| formula | system | method | remark | ΔSBH for electrons (positive = increase in effective work function) [eV] |
|---|---|---|---|---|
| O interstitial in an amorphous HfO2 stack between TiN(001) electrodes with 5.2 nm⁻² excess O | 4.3 Å from the outer electrode plane, interface 1, amorphous HfO2 region, 8.6×10¹³ per cm² | r²SCAN | one site in one model; includes a wider rearrangement of the stack; another form of the defect shifts it differently; only its sign was checked against measurements | 0.49 |
| C_O in a stack of (001)-oriented m-HfO2 between (001)-oriented Ti3AlC electrodes | d = 1.5 Å from the electrode's outermost plane, interface 1, 2 Hf + 1 Ti coordination, 7.5×10¹³ cm^-2 | r²SCAN | one site in one model; the defect moves or rebonds away from this site; only its sign was checked against measurements | 0.18 |
| V_O in an amorphous-ZrO2 stack between TiN(001) electrodes | d = 2.0 Å from the electrode's outermost plane, interface 1, 1 Ti + 3 Zr coordination, 8.6×10¹³ cm^-2 | HSE06 | one site in one model; the oxide holds a little charge at the Fermi level; only its sign was checked against measurements | -0.12 |
| O interstitial in an Ru(0001)-electroded amorphous HfO2 stack | N = 10.5×10¹³ cm⁻², 1.5 Å from the electrode's outermost plane at interface 2 | LAK | one site in one model; only its sign was checked against measurements | 0.04 |
| Al-for-Hf substitution in the TaN(001)/a-HfO2/TaN(001) stack (excess O: 4.8 nm⁻²) | d = 2.7 Å from the electrode's outermost plane, interface 1, 1 N + 6 O coordination, 8.0×10¹³ cm^-2 | PBEsol | one site in one model; includes a wider rearrangement of the stack; only its sign was checked against measurements | 0.11 |
| interstitial H in a stack of amorphous Ta2O5 between TiN(001) electrodes with 5.2 more O per nm² | 2.4 Å from the electrode's outer plane at interface 1, 8.6×10¹³ per cm² | PBEsol | one site in one model; only its sign was checked against measurements | -0.09 |
| N-site Cl in the TiN(111)/o-phase Hf0.5Zr0.5O2/TiN(111) capacitor enriched in O by 5.6 atoms/nm² | depth in electrode 0.9 Å (from interface 1), coordination 6 Ti, sheet density 6.3×10¹³ cm⁻² | HSE06 | one site in one model; run without spin; only its sign was checked against measurements | 0.12 |
| Al on W's site in a stack of orthorhombic Hf0.5Zr0.5O2 between W(001) electrodes | in the electrode's outer plane at interface 1, at a site bonded to 2 Hf + 8 W, 7.5×10¹³ per cm² | LAK | one site in one model; another form of the defect shifts it differently; only its sign was checked against measurements | -0.11 |